Computed values

transition-state theory on HSE06-D3(BJ)//r²SCAN+rVV10 run on mono-Cl-terminated Si(100)-(2×1) (one Cl bonded to each dimer atom), etch step (*Ge)2(*GeCl)SiCl + HCl(g) → (*Ge)2SiCl2 + *GeHCl (HCl breaking the Si-Ge dimer bond; Ge in place of three of the site's Si neighbours), 1.18 nm² surface cell (remark: r2SCAN+rVV10 missed its lab check on barriers) finished: log10 of the rate per empty site in s⁻¹ for gas-phase reactant at 1 Torr crossing the barrier at 25 °C = -25.4, log10 of the rate per empty site in s⁻¹ for gas-phase reactant at 1 Torr crossing the barrier at 250 °C = -13.4, log10 of the rate per empty site in s⁻¹ for gas-phase reactant at 1 Torr crossing the barrier at 600 °C = -6.9, log10 of the rate coefficient in s⁻¹ for crossing the activation barrier from the adsorbed state, 25 °C = -19.2, log10 of the rate coefficient in s⁻¹ for crossing the activation barrier from the adsorbed state, 250 °C = -6.2